DFT results

Q: What does DFT-PBE give for the ferroelectric orthorhombic HfO$_{2}$(100) surface (5.3 Å thick)?
A: The surface energy per unit area is 1.15 J/m2.